| compound | space group | method | remark | hole mass (harmonic mean over directions) [m_e] |
|---|---|---|---|---|
| beta-Sn3N4 | P63/m | r2SCAN | doubtful | 2.343 |